First-principles data

When C13H23ClO [P21] is calculated with r2SCAN+rVV10, the Cl 3p orbital occupancy per atom is 5.2 and the centroid of the occupied Cl 3p PDOS (E_VBM = 0) is -2.32 eV.
We ran DFT-r2SCAN on monoclinic Eu2MgVO6 [No. 12] and found that its Eu 5d orbital occupancy per atom is 1.0, its occupied Eu 5d band center relative to the Fermi level is -4.46 eV, its Eu 4f orbital occupancy per atom is 6.5, its occupied Eu 4f band center relative to the Fermi level is -0.73 eV, its V 3d orbital occupancy per atom is 2.8 and its occupied V 3d band center relative to the Fermi level is -5.43 eV.
When NiCu2Zn [P4/mmm] is calculated with DFT-r2SCAN, the Ni 3d orbital occupancy per atom is 9.0, the occupied Ni 3d band center relative to the Fermi level is -1.63 eV, the Cu 3d orbital occupancy per atom is 9.8, the occupied Cu 3d band center relative to the Fermi level is -3.21 eV, the Zn 3d orbital occupancy per atom is 10 and the occupied Zn 3d band center relative to the Fermi level is -7.55 eV.
When tetragonal Ba2AgIn4Sn3 [No. 115] is calculated with DFT-r2SCAN, the Ba 5p orbital occupancy per atom is 6.0, the occupied Ba 5p band center relative to the Fermi level is -14.51 eV, the Ag 4d orbital occupancy per atom is 9.8, the occupied Ag 4d band center relative to the Fermi level is -4.81 eV, the In 5s orbital occupancy per atom is 1.3 and the occupied In 5s band center relative to the Fermi level is -5.65 eV.